{"formula": "NbV2S6 (niobium vanadium sulfide)", "sg": "P-31m", "xc": "r2SCAN+D3(BJ)", "density [g/cm³]": 3.901, "mean distance to the nearest neighbour [Å]": 2.389, "lattice constant a [Å]": 5.765, "lattice constant c [Å]": 5.724, "mean distance from V to its 6 nearest neighbours [Å]": 2.383, "mean distance from Nb to its 6 nearest neighbours [Å]": 2.438}
{"formula": "Ir-Rh-Co compound Ir5RhCo10", "sg": "C222", "xc": "DFT (r2SCAN)", "density [g/cm³]": 13.79, "mean distance to the nearest neighbour [Å]": 2.559, "lattice constant a [Å]": 5.183, "lattice constant b [Å]": 14.82, "lattice constant c [Å]": 5.183, "mean distance from Rh to its 12 nearest neighbours [Å]": 2.632}
{"formula": "ordered K1.75Na0.25O", "sg": "Imm2", "xc": "hybrid DFT (HSE06)", "density [g/cm³]": 2.030, "mean distance to the nearest neighbour [Å]": 2.535, "lattice constant a [Å]": 8.230, "lattice constant b [Å]": 8.664, "lattice constant c [Å]": 8.274, "mean distance from K to its 3 nearest neighbours [Å]": 2.652}
{"formula": "Fe-Pt-Co-Ni compound Fe2PtCoNi5", "sg": "Cm", "xc": "DFT (PBEsol)", "density [g/cm³]": 10.89, "mean distance to the nearest neighbour [Å]": 2.444, "lattice constant a [Å]": 7.900, "lattice constant b [Å]": 3.553, "lattice constant c [Å]": 7.538, "β of the conventional cell [°]": 108.1}
{"formula": "LaGa3Al4O12", "sg": "Cm", "xc": "hybrid DFT (HSE06)", "density [g/cm³]": 4.655, "mean distance to the nearest neighbour [Å]": 1.825, "lattice constant a [Å]": 10.94, "lattice constant b [Å]": 6.177, "lattice constant c [Å]": 7.294, "β of the conventional cell [°]": 110.3}
{"formula": "Zn2Al3GaSe8", "sg": "R-3m", "xc": "DFT (PBEsol)", "density [g/cm³]": 5.121, "mean distance to the nearest neighbour [Å]": 2.479, "lattice constant a [Å]": 7.479, "lattice constant c [Å]": 18.34, "mean distance from Ga to its 6 nearest neighbours [Å]": 2.576, "mean distance from Al to its 6 nearest neighbours [Å]": 2.550}
{"formula": "In3Ga2ScN6 (indium gallium scandium nitride)", "sg": "Pmm2", "xc": "hybrid DFT (HSE06)", "density [g/cm³]": 6.124, "mean distance to the nearest neighbour [Å]": 2.031, "lattice constant a [Å]": 3.390, "lattice constant b [Å]": 10.25, "lattice constant c [Å]": 4.784, "mean distance from Ga to its 4 nearest neighbours [Å]": 1.980}
{"formula": "MnB3 (manganese boride)", "sg": "C2/m", "xc": "DFT (r2SCAN)", "density [g/cm³]": 4.879, "mean distance to the nearest neighbour [Å]": 1.798, "lattice constant a [Å]": 7.305, "lattice constant b [Å]": 2.940, "lattice constant c [Å]": 5.926, "β of the conventional cell [°]": 110.8}
{"formula": "CuSnO3 (copper tin oxide)", "sg": "R-3", "xc": "DFT (r2SCAN)", "density [g/cm³]": 6.763, "mean distance to the nearest neighbour [Å]": 2.046, "lattice constant a [Å]": 5.299, "mean distance from Cu to its 6 nearest neighbours [Å]": 2.124}
{"formula": "KNbO3", "sg": "R-3", "measured": "KNbO3 (distorted perovskite, Amm2): density 4.62 g/cm³", "xc": "DFT (PBEsol)", "density [g/cm³]": 3.979, "mean distance to the nearest neighbour [Å]": 2.057, "lattice constant a [Å]": 5.438, "lattice constant c [Å]": 17.60, "mean distance from K to its 6 nearest neighbours [Å]": 2.709}
{"formula": "La3Ag3Ga6Al2In", "sg": "F222", "xc": "DFT (r2SCAN)", "density [g/cm³]": 7.031, "mean distance to the nearest neighbour [Å]": 2.702, "lattice constant a [Å]": 6.131, "lattice constant b [Å]": 11.12, "lattice constant c [Å]": 18.40, "mean distance from Al to its 4 nearest neighbours [Å]": 2.624}
{"formula": "Fe8Zr2Si3Ge", "sg": "Amm2", "xc": "DFT (PBEsol)", "density [g/cm³]": 7.508, "mean distance to the nearest neighbour [Å]": 2.354, "lattice constant a [Å]": 3.687, "lattice constant b [Å]": 9.747, "lattice constant c [Å]": 9.676, "mean distance from Si to its 6 nearest neighbours [Å]": 2.309}
{"formula": "Ca-Ru-Cu-Zn compound Ca2RuCuZn6", "sg": "C2/m", "xc": "DFT (r2SCAN)", "density [g/cm³]": 5.388, "mean distance to the nearest neighbour [Å]": 2.509, "lattice constant a [Å]": 10.79, "lattice constant b [Å]": 6.253, "lattice constant c [Å]": 6.835, "β of the conventional cell [°]": 121.6}
{"formula": "Al2RbKAs2O", "sg": "P-1", "xc": "hybrid DFT (HSE06)", "density [g/cm³]": 3.453, "mean distance to the nearest neighbour [Å]": 2.366, "lattice constant a [Å]": 6.155, "lattice constant b [Å]": 7.579, "lattice constant c [Å]": 8.039, "mean distance from Rb to its 12 nearest neighbours [Å]": 3.518}
{"formula": "Ni-Pt-Sn compound Ni5Pt3Sn8", "sg": "C2/m", "xc": "DFT (r2SCAN)", "density [g/cm³]": 10.35, "mean distance to the nearest neighbour [Å]": 2.596, "lattice constant a [Å]": 13.95, "lattice constant b [Å]": 8.079, "lattice constant c [Å]": 5.207, "β of the conventional cell [°]": 90.18}
{"formula": "Pt-Cu-Ag-Ga compound Pt8CuAg3Ga4", "sg": "Immm", "xc": "DFT (r2SCAN)", "density [g/cm³]": 15.39, "mean distance to the nearest neighbour [Å]": 2.670, "lattice constant a [Å]": 5.758, "lattice constant b [Å]": 7.237, "lattice constant c [Å]": 11.53, "mean distance from Cu to its 12 nearest neighbours [Å]": 2.721}
{"formula": "MgCdZn4S6 (magnesium cadmium zinc sulfide)", "sg": "Cm", "xc": "DFT (PBEsol)", "density [g/cm³]": 3.964, "mean distance to the nearest neighbour [Å]": 2.349, "lattice constant a [Å]": 6.723, "lattice constant b [Å]": 11.64, "lattice constant c [Å]": 6.322, "β of the conventional cell [°]": 90.05}
{"formula": "Ta-W-Co compound TaWCo3", "sg": "Cc", "xc": "DFT (r2SCAN)", "density [g/cm³]": 14.13, "mean distance to the nearest neighbour [Å]": 2.373, "lattice constant a [Å]": 5.266, "lattice constant b [Å]": 8.239, "lattice constant c [Å]": 6.431, "β of the conventional cell [°]": 114.1}
{"formula": "Cd3HgS2SeTe", "sg": "Amm2", "xc": "DFT (r2SCAN)", "density [g/cm³]": 5.830, "mean distance to the nearest neighbour [Å]": 2.611, "lattice constant a [Å]": 4.344, "lattice constant b [Å]": 8.675, "lattice constant c [Å]": 12.22, "mean distance from Cd to its 4 nearest neighbours [Å]": 2.655}
{"formula": "Sn2Pb6TeS3Se4", "sg": "Cm", "xc": "DFT (r2SCAN)", "density [g/cm³]": 7.256, "mean distance to the nearest neighbour [Å]": 2.902, "lattice constant a [Å]": 28.25, "lattice constant b [Å]": 4.313, "lattice constant c [Å]": 7.617, "β of the conventional cell [°]": 94.92}
{"formula": "Si8C2Sn5Ge", "sg": "I-42m", "xc": "DFT (r2SCAN)", "density [g/cm³]": 4.405, "mean distance to the nearest neighbour [Å]": 2.293, "lattice constant a [Å]": 5.527, "lattice constant c [Å]": 22.58, "mean distance from Ge to its 4 nearest neighbours [Å]": 2.372, "mean distance from Sn to its 4 nearest neighbours [Å]": 2.539}
{"formula": "NiCuMn2Ca2As4", "sg": "I212121", "xc": "DFT (r2SCAN)", "density [g/cm³]": 5.530, "mean distance to the nearest neighbour [Å]": 2.606, "lattice constant a [Å]": 6.019, "lattice constant b [Å]": 6.196, "lattice constant c [Å]": 19.71, "mean distance from Cu to its 4 nearest neighbours [Å]": 2.456}
{"formula": "Mg2Sc2Ni", "sg": "Fmmm", "xc": "DFT (PBEsol)", "density [g/cm³]": 3.316, "mean distance to the nearest neighbour [Å]": 2.870, "mean distance from Ni to its 8 nearest neighbours [Å]": 2.693}
{"formula": "GdPd4In", "sg": "F-43m", "xc": "DFT (PBEsol)", "density [g/cm³]": 10.96, "mean distance to the nearest neighbour [Å]": 2.800, "lattice constant a [Å]": 7.506, "mean distance from Pd to its 6 nearest neighbours [Å]": 2.654}